martensitic SnCo$_{2}$Nb, neutral missing niobium atom (14-fold site), cell size N$_{atoms}$ = 32 / DFT-PBEsol / density of states within about 0.4 eV of the Fermi energy 0.738 states/eV per atom / spin polarization P close to the Fermi level -18.29 % / net spin magnetic moment per cell 11.77 μ_B / highest spin magnetic moment among all atomic sites 1.009 μ_B
ReMoS$_{3}$Se in Pmm2, rhenium-site bismuth (next to 4 S and 2 Se), substitution level 1/4 / vdW-DF3-opt1 / density of states within about 0.4 eV of the Fermi energy 0.410 states/eV per atom
MgAl23N16As8 in P3m1 / DFT-PBEsol / density of states within about 0.4 eV of the Fermi energy 0.119 states/eV per atom
CoZrScSi$_{2}$ in C2/m / DFT (r2SCAN) / density of states within about 0.4 eV of the Fermi energy 0.539 states/eV per atom
In$_{3}$Pd$_{2}$ in P$\bar{3}$m1, palladium-site tin, 8.33% Sn substitution / DFT (LDA) / density of states within about 0.4 eV of the Fermi energy 0.255 states/eV per atom
TaZr$_{2}$Si$_{2}$ in P4/mbm, silicon-site bismuth, 25% Bi substitution / BEEF-vdW (remark: doubtful: the average over energy may be far from the value at the Fermi level itself, and can even change the other way) / density of states within about 0.4 eV of the Fermi energy 0.465 states/eV per atom
USbTe in P4/nmm, tellurium-site selenium, substitution level 1/8 / DFT-PBEsol / density of states within about 0.4 eV of the Fermi energy 2.128 states/eV per atom / spin polarization P close to the Fermi level 85.84 % / net spin magnetic moment per cell 20.3 μ_B / highest spin magnetic moment among all atomic sites 2.310 μ_B
Ir$_{2}$Sr$_{4}$O$_{9}$ in P$\bar{3}$m1 / DFT-PBEsol / density of states within about 0.4 eV of the Fermi energy 0.460 states/eV per atom / spin polarization P close to the Fermi level -4.77 % / highest spin magnetic moment among all atomic sites 1.087 μ_B
Nb$_{4}$Ta$_{2}$CN$_{5}$ in P$\bar{6}$m2, nitrogen-site antimony (site 1 of 3), substitution level 1/20 / r2SCAN+D3(BJ) / density of states within about 0.4 eV of the Fermi energy 0.281 states/eV per atom
TaSc$_{2}$MgN$_{4}$ in P2/m, tantalum-site molybdenum, substitution level 1/4 / DFT (r2SCAN) / density of states within about 0.4 eV of the Fermi energy 0.166 states/eV per atom
SnRh$_{2}$Y in P4/mmm, tin-site zinc, substitution level 1/8 / DFT-PBEsol / density of states within about 0.4 eV of the Fermi energy 0.494 states/eV per atom
Ti2NbRu6Al3 in C2/m, neutral Al vacancy (site 2 of 2), 24-atom cell / r2SCAN+rVV10 / density of states within about 0.4 eV of the Fermi energy 0.756 states/eV per atom